- Rh in place of one Ta atom 0.6 Å below the N-terminated ε-TaN(10-11) surface: rev-vdW-DF2 height of Rh above the clean surface's top atoms -0.73 Å, displacement of Rh from the lattice site 0.56 Å, distance from Rh to the nearest N 2.07 Å, distance from Rh to the nearest Ta 2.55 Å, Bader charge of Rh -0.03 e, largest displacement of a host atom 0.18 Å